monoclinic Sr8PdAu2 (C2/m, no. 12) by DFT (r2SCAN) => density of states at the Fermi level 0.65 per eV per atom